Calculated properties

r2SCAN on r2SCAN+rVV10 geometries predicts that 2H-MoS2 (P63/mmc) with Cl on 1% of the S sites (3.7×10²⁰ cm⁻³) (bulk layered crystal, periodic array of neutral dopants, at the undoped r2SCAN+rVV10 lattice, site symmetry m, no spin-orbit coupling) (remark: not checked against measurements; another form is close in energy, and other methods may prefer it) has a magnetic moment per dopant of 1 μB, a magnetic moment on Cl of 0.07 μB and a magnetic moment on Cl's neighbors of 0.83 μB.

r²SCAN predicts that 3.0×10²¹ cm⁻³ Be-doped SiC (polytype 4H, P63mc, C-site dopant fraction 6.25%) (periodic array of neutral dopants, site beside 4 Si (quasi-cubic), at the undoped r2SCAN lattice, site symmetry 3m) (remark: not checked against measurements; another form is close in energy, and other methods may prefer it; the moment in the relaxation may come from a coarse k-mesh) has a magnetic moment per dopant of 0.63 μB.

r²SCAN gives cubic BN (F-43m) with a 6.25% Mg fraction on the B sublattice (5.3×10²¹ cm⁻³) (periodic array of neutral dopants, at the undoped r2SCAN lattice, site symmetry -43m) (remark: not checked against measurements; the moment in the relaxation may come from a coarse k-mesh) a magnetic moment per dopant of 0.97 μB.

r²SCAN gives 3C-SiC (F-43m) with Zn on 6.25% of the Si sites (3.0×10²¹ cm⁻³) (periodic array of neutral dopants, at the undoped r2SCAN lattice, no spin-orbit coupling) (remark: not checked against measurements; its carriers are neither clearly free nor bound) a magnetic moment per dopant of 1.86 μB, a magnetic moment on Zn of 0.17 μB and a magnetic moment on Zn's neighbors of 0.65 μB.

TASK on r2SCAN geometries predicts that InAlP2 (P-4m2) with Sn on 12.5% of the In sites (1.4×10²¹ cm⁻³) (ordered alloy, periodic array of neutral dopants, at the undoped r2SCAN lattice, no spin-orbit coupling) (remark: not checked against measurements; its carriers are neither clearly free nor bound) has a magnetic moment per dopant of 0.70 μB, a magnetic moment on Sn of 0.12 μB and a magnetic moment on Sn's neighbors of 0.21 μB.

r2SCAN on r2SCAN+rVV10 geometries gives γ-InSe (R3m) with Sn on 2% of the In sites (3.4×10²⁰ cm⁻³) (bulk layered crystal, periodic array of neutral dopants, site beside 3 Se and 1 In (in its layer's upper half, along z), at the undoped r2SCAN+rVV10 lattice, site symmetry m, no spin-orbit coupling) (remark: not checked against measurements; another form is close in energy, and other methods may prefer it; its carriers are neither clearly free nor bound) a magnetic moment per dopant of 0.99 μB, a magnetic moment on Sn of 0.11 μB and a magnetic moment on Sn's neighbors of 0.34 μB.

r²SCAN predicts that 4H-SiC (P63mc) with Tl on 2.78% of the Si sites (1.3×10²¹ cm⁻³) (periodic array of neutral dopants, site beside 4 C (hexagonal), at the undoped r2SCAN lattice, site symmetry 3m, no spin-orbit coupling) (remark: not checked against measurements; another form is close in energy, and other methods may prefer it) has a magnetic moment per dopant of 0.97 μB, a magnetic moment on Tl of 0.08 μB and a magnetic moment on Tl's neighbors of 0.32 μB.

LAK on r2SCAN geometries gives GaAlAs2 (P-4m2) with O on 1.56% of the As sites (3.4×10²⁰ cm⁻³) (ordered alloy, periodic array of neutral dopants, at the undoped r2SCAN lattice, site symmetry mm2, no spin-orbit coupling) (remark: not checked against measurements; another form is close in energy, and other methods may prefer it) a magnetic moment per dopant of 1 μB, a magnetic moment on O of 0.06 μB and a magnetic moment on O's neighbors of 0.27 μB.

TASK on r2SCAN geometries predicts that Zr-doped InP (F-43m, 6.1×10²⁰ cm⁻³, 3.12% of In sites substituted) (periodic array of neutral dopants, at the undoped r2SCAN+rVV10 lattice, site symmetry -42m, no spin-orbit coupling) (remark: not checked against measurements; another form is close in energy, and other methods may prefer it) has a magnetic moment per dopant of 1 μB, a magnetic moment on Zr of 0.58 μB and a magnetic moment on Zr's neighbors of -0.09 μB.

HSE06 on r2SCAN geometries predicts that C-doped GaAlAs2 (P-4m2, 1.4×10²¹ cm⁻³, 12.5% of Al sites substituted) (ordered alloy, periodic array of neutral dopants, at the undoped r2SCAN lattice, no spin-orbit coupling) (remark: not checked against measurements) has a magnetic moment per dopant of 0.50 μB, a magnetic moment on C of 0.06 μB and a magnetic moment on C's neighbors of 0.10 μB.

LAK on r2SCAN geometries gives heavily N-doped Si3Ge (P-4m2) with 1.04% substitution on the Si sublattice (3.8×10²⁰ cm⁻³) (ordered alloy, periodic array of neutral dopants, site beside 4 Si, at the undoped r2SCAN lattice, site symmetry m, no spin-orbit coupling) (remark: not checked against measurements; another form is close in energy, and other methods may prefer it) a magnetic moment per dopant of 1 μB, a magnetic moment on N of 0.06 μB and a magnetic moment on N's neighbors of 0.26 μB.

r²SCAN gives hexagonal SiC (4H, P6₃mc) containing 7.6×10²⁰ O atoms/cm³ in place of 1.56% of the Si atoms (periodic array of neutral dopants, site beside 4 C (hexagonal), at the undoped r2SCAN lattice, site symmetry m, no spin-orbit coupling) (remark: not checked against measurements; another form is close in energy, and other methods may prefer it) a magnetic moment per dopant of 2 μB, a magnetic moment on O of 0.13 μB and a magnetic moment on O's neighbors of 0.79 μB.

LAK on r2SCAN+rVV10 geometries gives 2H-MoS2 (P63/mmc) with Cl on 6.25% of the S sites (2.3×10²¹ cm⁻³) (bulk layered crystal, periodic array of neutral dopants, at the undoped r2SCAN+rVV10 lattice, site symmetry 3m, no spin-orbit coupling) (remark: not checked against measurements; another form is close in energy, and other methods may prefer it; its carriers are neither clearly free nor bound) a magnetic moment per dopant of 0.95 μB, a magnetic moment on Cl of 0.05 μB and a magnetic moment on Cl's neighbors of 1.05 μB.

TASK on r2SCAN geometries gives a 3C-SiC crystal (F-43m) with 3.0×10²¹ indium atoms per cubic centimeter incorporated on 6.25% of its carbon sites (periodic array of neutral dopants, at the undoped r2SCAN lattice, no spin-orbit coupling) (remark: not checked against measurements) a magnetic moment per dopant of 0.54 μB, a magnetic moment on In of 0.15 μB and a magnetic moment on In's neighbors of 0.09 μB.

TASK on r2SCAN geometries gives AlP (F-43m) with C on 3.12% of the Al sites (7.6×10²⁰ cm⁻³) (periodic array of neutral dopants, at the undoped r2SCAN lattice, no spin-orbit coupling) (remark: not checked against measurements) a magnetic moment per dopant of 0.94 μB, a magnetic moment on C of 0.14 μB and a magnetic moment on C's neighbors of 0.17 μB.

r²SCAN predicts that cubic SiC (3C, F-43m) doped with 7.6×10²⁰ cm⁻³ Tl (1.56% of the C sites) (periodic array of neutral dopants, at the undoped r2SCAN lattice, no spin-orbit coupling) (remark: not checked against measurements; its carriers are neither clearly free nor bound) has a magnetic moment per dopant of 1.06 μB, a magnetic moment on Tl of 0.22 μB and a magnetic moment on Tl's neighbors of 0.19 μB.

r²SCAN predicts that Ga-doped ZnTe (F-43m, 2.8×10²⁰ cm⁻³, 1.56% of Zn sites substituted) (periodic array of neutral dopants, at the undoped r2SCAN+rVV10 lattice, no spin-orbit coupling) (remark: not checked against measurements; its carriers are neither clearly free nor bound) has a magnetic moment per dopant of 0.93 μB, a magnetic moment on Ga of 0.23 μB and a magnetic moment on Ga's neighbors of 0.38 μB.

LAK on r2SCAN geometries predicts that AlAs (F-43m) with Ge on 3.12% of the As sites (6.8×10²⁰ cm⁻³) (periodic array of neutral dopants, at the undoped r2SCAN lattice, no spin-orbit coupling) (remark: not checked against measurements) has a magnetic moment per dopant of 0.11 μB, a magnetic moment on Ge of 0.02 μB and a magnetic moment on Ge's neighbors of 0.00 μB.

r²SCAN predicts that hexagonal SiC (4H, P6₃mc) containing 7.6×10²⁰ Be atoms/cm³ in place of 1.56% of the Si atoms (periodic array of neutral dopants, site beside 4 C (hexagonal), at the undoped r2SCAN lattice, site symmetry 3m, no spin-orbit coupling) (remark: not checked against measurements; another form is close in energy, and other methods may prefer it; its carriers are neither clearly free nor bound) has a magnetic moment per dopant of 1.09 μB, a magnetic moment on Be of 0.05 μB and a magnetic moment on Be's neighbors of 0.37 μB.

TASK on r2SCAN geometries predicts that Mn-doped SiGe (F-43m, 7.3×10²⁰ cm⁻³, 3.12% of Ge sites substituted) (ordered alloy, periodic array of neutral dopants, at the undoped r2SCAN lattice, no spin-orbit coupling) (remark: not checked against measurements; its carriers are neither clearly free nor bound) has a magnetic moment per dopant of 3 μB, a magnetic moment on Mn of 3.77 μB and a magnetic moment on Mn's neighbors of -0.42 μB.

TASK on r2SCAN+rVV10 geometries gives Cl-doped 2H-MoSe2 (P63/mmc, 6.25% of Se sites substituted, 2.0×10²¹ cm⁻³) (bulk layered crystal, periodic array of neutral dopants, at the undoped r2SCAN+rVV10 lattice, site symmetry 3m, no spin-orbit coupling) (remark: not checked against measurements; another form is close in energy, and other methods may prefer it; its carriers are neither clearly free nor bound) a magnetic moment per dopant of 0.98 μB, a magnetic moment on Cl of 0.04 μB and a magnetic moment on Cl's neighbors of 1.26 μB.

TASK on r2SCAN geometries predicts that cubic BN (F-43m) with a 1.56% C fraction on the B sublattice (1.3×10²¹ cm⁻³) (periodic array of neutral dopants, at the undoped r2SCAN lattice, site symmetry 3m, no spin-orbit coupling) (remark: not checked against measurements) has a magnetic moment per dopant of 1 μB, a magnetic moment on C of 0.48 μB and a magnetic moment on C's neighbors of 0.09 μB.

LAK on r2SCAN geometries predicts that a 3C-SiC crystal (F-43m) with 1.5×10²¹ zinc atoms per cubic centimeter incorporated on 3.12% of its carbon sites (periodic array of neutral dopants, at the undoped r2SCAN lattice, no spin-orbit coupling) (remark: not checked against measurements) has a magnetic moment per dopant of 2 μB, a magnetic moment on Zn of 0.43 μB and a magnetic moment on Zn's neighbors of 0.41 μB.